| Crystal | Symmetry | System | Functional | Remark | Result |
|---|---|---|---|---|---|
| reaction Ni(EtCp)2(g) + 5/3 (CH3)2NNH2(g) → Ni(s) + 7 C2H4(g) + 10/3 HCN(g) | - | - | r2SCAN+rVV10//rev-vdW-DF2 | this method missed its lab check, putting depositions too far uphill | E_elec(products) − E_elec(reactants) 7.39 eV; free energy change of the reaction at 200 °C, 1 bar of each gas 0.66 eV; free energy change of the reaction at 300 °C, 1 bar of each gas -0.59 eV; free energy change of the reaction at 400 °C, 1 bar of each gas -1.82 eV |
| Si(100)(2×1) with H–Si–Si–H dimers after taking up 3.4 × 10¹⁴ HF/cm² | - | recoil ejection of H from the surface, individual trajectory of hydrogen recoiling perpendicularly outward from 1.92 Å below the slab's highest atom, initial kinetic energy 3.707 eV, 1 H–Si bond to the surface, 0 K, 1.18 nm² cell | r2SCAN molecular dynamics | - | potential energy gained by the system at time 2.14 fs 1.11 eV; potential energy gained by the system at time 4.95 fs 2.50 eV; potential energy gained by the system at time 9.2 fs 3.12 eV; potential energy gained by the system at time 15.29 fs 3.38 eV; potential energy gained by the system at time 23.26 fs 3.49 eV |
| α-quartz silicon dioxide | P3221 | carbon-for-oxygen substitution complexed with a phosphorus-for-silicon substitution, M_tot = 0 μ_B at q = +3, M_tot = 1 μ_B at q = +2 | HSE06 | one charge is never the lowest (negative U); the pair isn't bound at some charges; an unsure charge correction; one vibration describes it poorly; such barriers missed their lab check, and real ones can be far lower | classical thermal barrier for hole capture from the 1D configuration-coordinate model, starting charge state +2 0.06 eV; nonradiative hole capture barrier in the Marcus approximation, charge state +2 before capture 0.09 eV |
| amorphous InGaO_x (In/Ga = 2/1) | - | O atom (bonded to 4 In; 3.38 Å from the defect) at interstitial H (charge +1; as a hydroxyl; nearest metals In at 2.3 Å, In at 2.6 Å, In at 2.7 Å, In at 2.7 Å and Ga at 3.0 Å) | r²SCAN | not checked against measurements; a learned potential made the glass; without the cell's charged background, about 0.2 eV higher per unit of positive charge; with the core hole its sign may differ | O 1s binding energy shift without final-state effects, relative to the O average in the defect-free film 0.05 eV; O 1s binding energy shift without final-state effects, relative to the same atom in the absence of the defect 0.07 eV |
| the gas-phase ion-pair formation e⁻ + PH(NEtMe)2 → PH(NEtMe)⁻ + NEtMe⁺ (rearranged) + e⁻ | - | - | r2SCAN-D4//ωB97X-D3(BJ) | not checked against measurements | thermodynamic threshold energy at 0 K 7.22 eV |
| antipolar o-Hf0.5Zr0.5O2 (Pbca) with 3.12% Zn cation substitution compensated by 1.56% vacancies on the O sublattice | - | Zr16Hf15ZnO63 SQS supercell, one configuration, matched to the polar phase's (001) plane at +2% biaxial strain, own lowest-energy orientation | r2SCAN+rVV10 | - | Q_Bader(Zn), mean 1.37 e; Q_Bader(Hf), mean 2.73 e; Q_Bader(Zr), mean 2.69 e; Q_Bader(O), mean -1.35 e |
| atomistic model 2 of the all-amorphous SiO2-on-InGaZnO4 stack | - | O atom (bonded to 1 Si at 1.60 Å and 1 In at 2.15 Å with an angle of 130°; 4.0 Å from the defect's centre; 0.5 Å into the amorphous SiO2 from the interface) at an O vacancy with 2 N in place of 2 O beside it (charge 0; 1.3 Å into the amorphous InGaZnO4 from the interface) in a stack | HSE06 ΔSCF | atoms' shifts narrowly missed their lab check; one small model of the interface; includes a wider rearrangement of the stack; atoms move off their sites; includes this model's interface dipole | O 1s binding energy shift relative to the average inside the defect-free amorphous InGaZnO4 0.77 eV |
| a-Al2O3 with F (reconstructed) | - | one impact of a neutral 25 eV Ar atom, incident along the surface normal, on a trajectory passing 1.32 Å from the F atom 0.7 Å above the top and 1.45 Å from the Al atom 0.5 Å below the top, substrate at 0 K, at the moment of maximum force on the projectile | HSE06 on r2SCAN geometries | not checked against measurements; one trajectory, not a mean; a learned potential made the glass | PE vs. resting slab + distant projectile 8.08 eV |
| reaction Mo(CH2CHCH2)Cp(CO)2* → Mo(CH2CHCH)Cp(CO)2* + H* on Mo(110) precovered with 4.6 NH per nm² | - | A = 1.75 nm² | harmonic transition-state theory on r2SCAN+rVV10//rev-vdW-DF2 | the same calculation in rev-vdW-DF2 missed its lab check on clean surfaces' barriers; the barrier may be too high, as the path starts above the reactants' lowest state; may be too fast, as any rise to the separated fragments isn't counted | lg(k_fwd/s⁻¹) at 200 °C 1.0; lg(k_fwd/s⁻¹) at 300 °C 3.2; lg(k_fwd/s⁻¹) at 400 °C 4.7; log10 of the reactive sticking probability at 300 °C, assuming no blocking by the layer 0.0 |
| an extra Co atom in amorphous Y2Si2O7 | - | charge -1, mean over cells' lowest sites | r²SCAN | this method missed its lab check; a learned potential made the glass | minimum interatomic distance to Co 2.00 Å |
| the reaction cyclo[C(CH3)(SiH3)CHCHCHCH]* → (MeCp)* + SiH3* on Si-terminated ZrSi2(021) (axes c < a < b) | - | - | rev-vdW-DF2 | not checked against measurements | reaction energy at infinite separation of the adsorbed species -1.03 eV |
| Al(CH3)3Br(ads) → Al(CH3)2Br(ads) + CH3(ads) on Al-terminated ZrAl3-type ZrAl3(110) | - | - | RPBE//rev-vdW-DF2 | this method puts whole depositions too far uphill | reaction energy at infinite separation of the adsorbed species -0.42 eV |
| breakdown of CCCHO already adsorbed on iridium (100) into HCO* and C2* | - | - | harmonic transition-state theory on r2SCAN+rVV10//rev-vdW-DF2 | the same calculation in rev-vdW-DF2 missed its lab check on barriers | lg(k_fwd/s⁻¹) at 200 °C 3.4; lg(k_fwd/s⁻¹) at 300 °C 5.1; lg(k_fwd/s⁻¹) at 400 °C 6.4; 300 °C reverse rate constant per site at unit coverages, log10(k/s⁻¹) 5.7 |
| hydroxylated monoclinic HfO2(-111), with 2.3 terminal OH and 2.3 bridging OH per nm² | - | surface Hf atom (bonded to 6 O, and to O of the adsorbate; 1.8 Å below the adsorbate-free surface's top heavy atom; one of 2 alike) beside the adsorbed product of the step O-Hf(OtBu)3* + H2O → O-Hf(OH)(OtBu)2* + tBuOH (earlier: Hf(OtBu)4 binds at O-H and loses OtBu as tBuOH), coverage 0.76 per nm² | HSE06 ΔSCF on r2SCAN+rVV10 geometries | its lab check passed, but had no case like this; its calibration, in a metal, may not carry over; the product may have lower forms; less sure for a transition metal in a compound | BE(Hf 4f7/2) relative to E_vac of the surface prior to adsorption (single-line experimental calibration) 21.49 eV |
| 4H-silicon carbide | - | aluminum-for-silicon substitution complexed with a chlorine-for-carbon substitution, 4H polytype, charge +1, spin 1/2, on the hexagonal site of C and the hexagonal site of Si, about Cs symmetry, nucleus: Si with 3 C at 1.83 Å, 1 Cl at 2.48 Å and 3 Si at 2.62 to 2.64 Å, with the most spin | DD-PBE0 on HSE06 geometries | the isotropic part lacks core polarization | Si-29 contact hyperfine constant -101 MHz; ²⁹Si anisotropic hyperfine parameter b (with A∥ = a + 2b) -42.5 MHz |
| CuAu-I ordered In0.5Ga0.5As | P-4m2 | arsenic antisite on the gallium site, M_tot = 0 μ_B at q = +2, M_tot = 1 μ_B at q = +1 | r²SCAN | - | offset ΔQ of the potential energy curve minima for charge states +2 and +1 2.07 amu^½ Å; maximum displacement of any atom between the q = +2 and q = +1 geometries 0.10 Å |